Simulation summary

According to PBE0-D3(BJ)//ωB97X-D3(BJ), the gas-phase conversion of SiBr₄ to SiBr₃I via protonolysis by HI with release of HBr (remark: the same calculation in ωB97M-V missed its lab check on activation energies) has a H(TS) − H(separated reactants) at 298 K on the singlet (S = 0) surface of 152.7 kJ/mol. At the harmonic transition-state theory on rev-vdW-DF2 level, the decomposition of surface-bound SiCl₃CH₃ to surface-bound SiCl₂CH₃ and chlorine adatom on Ni(111) (remark: this method missed its lab check on barriers) shows a log10 kf(200 °C) in s⁻¹ of 7.9, a log10 kf(300 °C) in s⁻¹ of 8.7, a log10 kf(400 °C) in s⁻¹ of 9.2, a log10 kb (s⁻¹ per site, unit coverages) at 300 °C of -3.5 and a log10 of the fraction of gas-phase collisions with the surface that lead to reaction at 300 °C of -3.5.